crystal  space group  case  functional  remark  result
aqueous-phase silicon–oxygen bond scission by F⁻ in silicon oxynitride modeled as the Si(NHSiH3)(OSiH3)(OH)-OSiH3 cluster  -  with 3 extra explicit water molecules and 1 M etchant, via an associative route  r2SCAN-D4/SMD//B3LYP-D4  this method missed its lab check; the change with temperature is unreliable  log10 of the per-bond transition state theory rate in s⁻¹ at 80 °C in 1 M etchant 2.5
NbRhP  Pnma  r2SCAN structure, axes b < a < c  HSE  -  ρλ along the a axis at constant λ 19.3 ×10⁻¹⁶ Ω m²; resistivity–mean free path product for transport along b, constant-λ approximation 14.3 ×10⁻¹⁶ Ω m²; c-axis ρ₀λ figure of merit in the constant-mean-free-path approximation 20.1 ×10⁻¹⁶ Ω m²; resistivity times electron mean free path (same λ for all states, from the directional mean of the conductivity) 17.5 ×10⁻¹⁶ Ω m²
an adlayer of CH3O on Si-terminated PtSi(011) (axes b < a < c)  -  1.58 nm² cell  rev-vdW-DF2  not checked against measurements; the surface itself rearranges; may be far too high, as forms that rebuild the surface were set aside  average formation energy per adsorbate at a coverage of 7.6 nm⁻², relative to gas-phase CH4, H2O and H2 -0.02 eV; average formation energy per adsorbate at a coverage of 10.1 nm⁻², relative to gas-phase CH4, H2O and H2 0.35 eV; average formation energy per adsorbate at a coverage of 10.8 nm⁻², relative to gas-phase CH4, H2O and H2 0.50 eV
loss of H⁺ and 2 H2O from [Ag(C3H4N2)(H2O)3]⁺ in water to give [Ag(C3H4N2)(OH)]  -  ligand, in any protonation state: pyrazole  LC-ωPBE-D3(BJ)/SMD//B3LYP-D4 with no outer waters and a literature proton hydration energy  the same calculation in ωB97M-V/SMD missed its lab check; the method's mean absolute error on like measurements is 4.1 log units  ionisation constant pKa at 25 °C 8.7
densified vitreous SiO2  -  reaction Si-O + HF → Si-F + H-O of one molecule with one Si-O bond, product of attack on a representative 1.63 Å Si–O bond, attacked Si initially coordinated by 4 O, leaving O by 2 Si at 148° to that bond  r2SCAN+rVV10  the glass is a bond-switching model  partial charge of the attacked silicon from Bader analysis 3.26 e; q_Bader(leaving O) -1.47 e; atoms-in-molecules (AIM) net charge of the molecule's fluorine -0.86 e; Bader charge on the transferred H atom 0.66 e
thermal Ir ALD on Ir(211) using CpIr(CO)2 followed by NH3  -  doses: 10 Pa for 2 s then 100 Pa for 10 s, with 5 s purges  a mean-field microkinetic model on optB88-vdW//rev-vdW-DF2 (worse than guessing on published processes)  this model missed its lab check; every site acts as a step edge in the model; the precursor already loosens a ligand as it lands; the model has no sink for the precursor's carbon, so any that stays limits growth; self-limited growth  net Ir loading per cycle at T = 300 °C 7.8 atoms/nm²; net Ir loading per cycle at T = 400 °C 10 atoms/nm²
gaseous WBr3  -  name: tungsten tribromide  ωB97M-V//ωB97X-D3(BJ)  not checked against measurements  vertical IE 8.28 eV; electron affinity at the fixed neutral geometry 1.70 eV; adiabatic EA 2.11 eV; vertical detachment energy of the anion 2.71 eV
gaseous HfMeCl3  -  name: trichloro(methyl)hafnium  CCSD(T)//ωB97X-D3(BJ)  not checked against measurements  vertical IE 10.72 eV; first adiabatic ionization energy 9.78 eV; electron affinity at the fixed neutral geometry 0.06 eV; adiabatic EA 0.78 eV; vertical detachment energy of the anion 1.84 eV
organosilicate glass (SiCOH) in porous form (methyl:Si = 2:3, cell formula Si27C18O45H54)  -  one CH4 molecule, bottleneck of one cell, d(center–nearest atom) = 3.16 Å in the unperturbed host, guest–host d_min = 2.90 Å for H···H  r2SCAN+rVV10  the glass is a bond-switching model  hop length d over the migration barrier 3.7 Å; maximum displacement of any glass atom between the initial and final states of the hop 0.1 Å; ΔE‡ for that one hop from the shallower to the deeper site (coarser settings) 0.03 eV; single-hop migration barrier from the deeper site (coarser settings) 0.05 eV
cubic diamond (C)  -  H-vacancy pair (H_i–V_C), charge 0, spin 3/2, about C3v symmetry, nucleus: C with 3 C at 1.49 Å, with the most spin, mean of 3 alike  HSE  a state with opposed spins is lower; not HSE06's ground state  ¹³C Fermi contact term a 64.1 MHz; axial component b of the carbon-13 hyperfine tensor (A∥ = a + 2b) 24.7 MHz; ∫(ρ↑ − ρ↓) dV over the atom's Voronoi cell 0.654 electrons; spin-up minus spin-down s occupation in the atom's PAW sphere 0.040 electrons; p-projected spin magnetization within the atom's PAW sphere 0.404 electrons
[Cu(H2O)4]⁺(aq) + C3H5NO2S²⁻(aq) ⇌ [Cu(C3H5NO2S)(H2O)]⁻(aq) + 3 H2O  -  ligand, in any protonation state: L-cysteinate  PBE0-D3(BJ)/SMD//B3LYP-D4 with no outer waters  the same calculation in ωB97M-V/SMD missed its lab check; the method's mean absolute error on like measurements is 8.8 log units  log10 K_assoc at T = 25 °C 25.3
gaseous tris(cyclopentadienyl)lanthanum (LaCp3)  -  C atom (bonded to H, 2 C and La; one of 15 alike), in the isolated-molecule limit  r2SCAN+rVV10  -  C–H bond length 1.08 Å; shortest C–C bond length 1.41 Å; upper end of the C–C bond-length range 1.42 Å; C–La bond length 2.82 Å
HBr adsorbed on the amorphous Al2O3 surface carrying 7.2 OH per square nanometre  -  associative (non-dissociative) adsorption at 0.90 nm⁻²  r2SCAN+rVV10  not checked against measurements; one small patch, and a learned potential made the glass; the surface is metastable, as it has a lower form; at best metastable, as a reacted form is lower in r2SCAN+rVV10  E_slab+ads − E_slab − E_ads,free -0.52 eV
F⁻-induced Si-O bond rupture with NH4⁺ present in the SiF3-OSiH3 cluster model of SiO2 in aqueous media  -  associative mechanism, 3 additional explicit waters, preformed etchant complex at 1 mol/L  ωB97M-V/C-PCM//B3LYP-D4  this method missed its lab check  G_rel of the reactant complex (RC) at 25 °C, with the infinitely separated reactants set to zero 35.1 kJ mol⁻¹; ΔG(INT1, adduct) at 25 °C relative to separated reactants -24.6 kJ mol⁻¹; free energy of the second transition state (formation of the Si–O bond) relative to the isolated reactants at 25 °C -11.3 kJ mol⁻¹; free energy of intermediate 2 (an adduct) with respect to the isolated reactants at 25 °C -23.5 kJ mol⁻¹; free energy at 25 °C of the third activated complex (3 hydrogen transfers) with the separated reactants taken as zero 14.4 kJ mol⁻¹; ΔG(INT3, adduct) vs. separated reactants at 25 °C -4.5 kJ mol⁻¹
P substituting for Cu at the coincidence interface of Al-terminated θ-CuAl2(001) with two sheets of graphene  -  1 solute per 1.08 nm², 3:20 surface-cell coincidence, twist 15°, graphene strain 3.5% and -0.4%  RPBE+D4  the same calculation in r2SCAN missed its lab check; an idealized interface, with no sites tried inside the graphene  solute-induced change in the work of separation per solute atom in the Rice-Wang model, solute on the CuAl2 side after fracture (negative = embrittling) -0.28 eV
fcc Al  -  vacancy-Ge pair (V_Al–Ge_Al), at the global minimum of its migration energy profile  GGA-PBEsol  this method missed its lab check  algebraically smallest eigenvalue of P_ij, the elastic dipole tensor (positive if the crystal expands) -2.3 eV; second-largest principal component of the elastic dipole tensor (positive if the defect expands the lattice) -2.2 eV; maximum eigenvalue of the elastic dipole tensor P_ij (positive = expansive) -1.7 eV
amorphous In-Ga-Zn oxide (In:Ga:Zn = 2:2:1)  -  98 O atoms, defect-free, quenched sample 1  r²SCAN  not checked against measurements; a learned potential made the glass  average initial-state O 1s binding energy shift of the 7 atoms bonded to 2 Ga and 1 Zn, relative to the average over all O atoms -0.02 eV; average initial-state O 1s binding energy shift of the 14 atoms bonded to 2 In and 1 Ga, relative to the average over all O atoms -0.04 eV; mean initial-state O 1s BE of the 11 atoms with a first shell of 2 In, 1 Ga and 1 Zn minus that of all O atoms 0.09 eV; average initial-state O 1s binding energy shift of the 3 atoms bonded to 2 In and 2 Zn, relative to the average over all O atoms 0.02 eV; mean initial-state ΔE_B(O 1s) for the 5 sites with O–In coordination number 3 (zero at the mean of all O sites) -0.42 eV; average initial-state O 1s binding energy shift of the 8 atoms bonded to 3 In and 1 Ga, relative to the average over all O atoms 0.13 eV
the gas-phase reaction Al(nBu)Cl2 → AlHCl2 + C4H8  -  C4H8: 1-butene  PBE0-D3(BJ)  -  absolute wavenumber of the transition state's imaginary normal mode 628 1/cm; d(C-H) of the breaking bond in the transition state 1.759 Å; d(Al-C) of the breaking bond in the transition state 2.064 Å; internuclear distance of the partially formed Al-H bond in the activated complex 1.651 Å
clean Cu(111)  -  C atom (bonded to 3 H and N; one of 2 alike) of intact adsorbed Me2NNH2, θ = 1.14 nm⁻²  r2SCAN ΔSCF on r2SCAN+rVV10 geometries  not checked against measurements  initial-state part of the C 1s shift (relative to C bonded to 3 H and N in gaseous Me2NNH2, after adding the adsorbate-free surface's work function) 1.99 eV
wurtzite AlN alloyed with Mg and V at 33.3% and 16.7% of the cation sites, respectively  -  cell and ions relaxed to zero stress, single Al24Mg16V8N48 SQS cell  r2SCAN+rVV10  -  volume per cation site 22.40 Å³; c/a ratio 1.561; mean u parameter 0.3876
a-Si3N4 with 4.3 NH2/nm² and 4.3 NH/nm²  -  reaction Ru(chd)(CO)3 → Ru(chd)(CO)2* + CO (Ru(chd)(CO)3 = tricarbonyl(1,3-cyclohexadiene)ruthenium) at a full inhibitor layer of acetic acid (bound by AcOH + NH2* → C2H3O2* + NH3; 4.3 per nm²), less one molecule per cell,, 1.16 nm² periodic slab model  optB88-vdW//r2SCAN+rVV10  not checked against measurements; an unconfirmed saddle; its edge-sharing tetrahedra may be unusually reactive; one patch of a glass that a learned potential made; the slab has a lower form  energy of the transition state with respect to the separated reactants 0.60 eV; E_a from the adsorbed state 1.58 eV; TS energy on the inhibited surface relative to that on the uninhibited surface, each at its best site -0.03 eV
Se-substitutional Br in freestanding ML 1T-PtSe2  -  -  r2SCAN+rVV10  such values missed their lab check  (1+/0) CTL above the VBM 0.75 eV; (1+/0) CTL below the CBM 0.82 eV; (+1/0) transition level referenced to vacuum -5.20 eV; (0/1-) CTL above the VBM 1.65 eV; (0/1-) CTL below the CBM -0.07 eV; (0/-1) transition level referenced to vacuum -4.30 eV
clean Mo(110)  -  surface Mo atom (bonded to H and 10 Mo, and to Si of the adsorbate; 0.1 Å above the adsorbate-free surface's top heavy atom) beside reacted SiH2Cl2 (split into SiH2 (on Mo) and 2 × Cl (on Mo)), θ = 0.89 nm⁻²  RPBE ΔSCF on r2SCAN+rVV10 geometries  its lab check passed, but had no case like this; other products may be lower  binding energy E_b of the molybdenum 3d5/2 level with respect to the Fermi energy after calibration to one experimental line 227.67 eV; E_B(Mo 3d5/2) − E_B(substrate Mo 3d5/2) -0.22 eV
gaseous FeF  -  name: iron monofluoride  ωB97M-V//ωB97X-D3(BJ)  -  Fe 4s contribution to the orbital occupied by the extra electron at the optimized anion geometry 79 %; Fe 3d contribution to the orbital occupied by the extra electron at the optimized anion geometry 12 %; excess-electron orbital weight outside the occupied free-atom shells (relaxed anion) 8 %; root-mean-square (RMS) radius of the orbital occupied by the extra electron in the geometry-optimized anion 2.1 Å
CH3NH2 on N/Ti-terminated TiN(100)  -  -  r2SCAN+rVV10//rev-vdW-DF2  the same calculation in rev-vdW-DF2 missed its lab check  chemisorption or physisorption energy (negative if bound) -1.11 eV; energy of formation from CH4(g), NH3(g) and H2(g) 0.03 eV
hydroxylated monoclinic ZrO2(-111), with 4.5 bridging OH per nm²  -  C atom (in C3H7Cl2Si; bonded to 2 H and 2 C) of reacted Si(nPr)Cl3 (split into C3H7Cl2Si (on O and Zr) and Cl (on Zr)), coverage 0.75 per nm²  r2SCAN on r2SCAN+rVV10 geometries  other products may be lower  net Bader charge of the carbon atom in the ground state 0.04 e; final-state Bader charge of C, including the core-hole charge -1.07 e; gain in QTAIM electron population of the adsorbate due to the core hole (exaggerates the charge transfer) 0.12
surface reaction SiBrCH3(ads) → SiCH3(ads) + Br(ads) on C49-TiSi2(021) with Si termination (lattice parameters a < c < b)  -  -  RPBE//rev-vdW-DF2  not checked against measurements  ΔE of reaction with adsorbates at infinite separation -0.57 eV
reaction Rh(CH2CHCH2)2* + H* → Rh(CH2CHCH2)* + CH3CHCH2* on the Al/Rh-terminated RhAl(110) surface  -  -  optB88-vdW//rev-vdW-DF2  this method puts whole depositions too far uphill  ΔE of reaction with adsorbates at infinite separation 0.01 eV
bare Ru(0001)  -  inhibitor layer of CF3COOH (bound by CF3COOH → C2O2F3* + ½ H2), 1.57 nm² cell  optB88-vdW//r2SCAN+rVV10  r2SCAN+rVV10 missed its lab check on layers' densities and losses  reaction energy per additional molecule on increasing the coverage from 4.4 to 5.1 nm⁻² -1.41 eV; reaction energy per additional molecule on increasing the coverage from 5.1 to 5.7 nm⁻² -1.20 eV; reaction energy per additional molecule on increasing the coverage from 5.7 to 6.3 nm⁻² -0.50 eV; reaction energy per additional molecule on increasing the coverage from 6.3 to 7 nm⁻² 1.23 eV
AlMe2Cl adsorbed on a free monolayer of WS2  -  coverage 0.72 per nm², intact  ωB97M-V//r2SCAN+rVV10  not checked against measurements; counts from the monomer, though the vapour can be largely dimers  E_slab+ads − E_slab − E_ads,free -0.63 eV
(021) ZrSi2 surface  Cmcm, orthorhombic  outer planes as cut: Zr/Si/Si/Si at depths of 0.0/0.7/1.0/2.0 Å, axes: 3.7 × 14.8 × 3.7 Å  r2SCAN+rVV10//rev-vdW-DF2  not checked against measurements  surface energy σ 2.5 J m⁻²
InGaZnO4 (R3m) doped with titanium to 7.7×10²⁰ atoms/cm³ (6.25% of the indium sites)  -  Ga and Zn on separate crystal planes, periodically arranged neutral dopants, cell fixed to the undoped r2SCAN one, spin-orbit interaction omitted  TASK on r2SCAN geometries  the same calculation in HSE06 missed its lab check; the band is ill-defined, so it's taken as rigid; dopant states pin the Fermi level, so the carrier count is an estimate  Fermi energy referenced to the VBM 3.430 eV; shift of the absorption edge to higher energy 0.765 eV